DFT results

With HSE06, we obtain for an O vacancy near the interface of amorphous Al2O3 on amorphous In3GaZn2O8 (3.2 Å into the amorphous Al2O3 from interface 2, at a site bonded to 3 Al) (remark: one site in one model; shallow levels aren't counted; a nearby site is lower; a lower state of another sort isn't counted; a lower structure may be missing) a lowest-formation-energy charge state across the whole amorphous In₃GaZn₂O₈ band gap of 2 e. Calculations on Ti_In with added H near the a-HfO₂/a-In₃GaZn₂O₈ interface (3.1 Å into the a-In₃GaZn₂O₈ from interface 1) with HISS (remark: one site in one model; shallow levels aren't counted) yield a lowest-formation-energy charge state across the whole amorphous In₃GaZn₂O₈ band gap of 2 e.